First-principles data

When ScIrSi (Pnma) is calculated with DFT-PBEsol, the 300 K resistivity of 8-nm-wide square nanowires calculated with spin-orbit interaction is 95.8 μΩ-cm.
When Mg3Ir2P2 (Cmcm) is calculated with DFT-PBEsol, the 300 K resistivity of 8-nm-wide square nanowires calculated with spin-orbit interaction is 80.0 μΩ-cm.
When Nb4GeC2 (Cmcm) is calculated with DFT-PBEsol, the 300 K resistivity of 8-nm-wide square nanowires calculated with spin-orbit interaction is 49.7 μΩ-cm.
We ran DFT-PBEsol on Ta8Ir (I4/mmm) and found that its 300 K resistivity of 8-nm-wide square nanowires calculated with spin-orbit interaction is 19.1 μΩ-cm.
When IrGe (Pnma) is calculated with DFT-PBEsol, the 300 K resistivity of 8-nm-wide square nanowires calculated with spin-orbit interaction is 30.2 μΩ-cm.
When TaMoTe4 (Pmn21) is calculated with DFT-PBEsol, the 300 K resistivity of 8-nm-wide square nanowires calculated with spin-orbit interaction is 52.6 μΩ-cm.
When Ba3Pt7B2 (R-3m) is calculated with DFT-PBEsol, the 300 K resistivity of 8-nm-wide square nanowires calculated with spin-orbit interaction is 36.2 μΩ-cm.
We ran DFT-PBEsol on AgSn2Se3 (Immm) and found that its 300 K resistivity of 8-nm-wide square nanowires calculated with spin-orbit interaction is 51.6 μΩ-cm.
We ran DFT-PBEsol on SrAu2Sb2 (P21/m) and found that its 300 K resistivity of 8-nm-wide square nanowires calculated with spin-orbit interaction is 62.2 μΩ-cm.
We ran DFT-PBEsol on ScHfN2 (R-3m) and found that its 300 K resistivity of 8-nm-wide square nanowires calculated with spin-orbit interaction is 23.9 μΩ-cm.